First-principles data

| formula | space group | case | theory | quadrupole coupling eQVzz/h of ⁶⁹Ga [MHz] | net spin on the atom (in its Voronoi cell) [electrons] |
|---|---|---|---|---|---|
| wurtzite GaN | P63mc | Rh on Ga's site, charge -1, spin 3/2, about C3v symmetry, nucleus: Ga with 4 N at 1.95 to 1.97 Å, 5.16 Å from the atom with the most spin | DD-PBE0 on HSE06 geometries | 6.96 | 0.002 |